Computed values

Calculations on an O atom (of a hydroxyl; neighbours In at 2.03 Å (which has 4 O), In at 2.17 Å (6 O); H at 0.969 Å; 0.97 Å from the defect) at interstitial H (charge +1; as a hydroxyl; nearest metals In at 2.4 Å, In at 2.4 Å, In at 3.0 Å, Ga at 3.1 Å and Ga at 3.1 Å) in amorphous indium-gallium oxide (2:1 In:Ga) with r2SCAN with a full core hole (remark: such values missed their lab check; a learned potential made the glass) yield a shift of the onset of the O K-edge absorption (relative to the same atom without the defect) of 1.34 eV and a shift of the centroid of the O K-edge absorption (relative to the same atom without the defect) of 0.90 eV.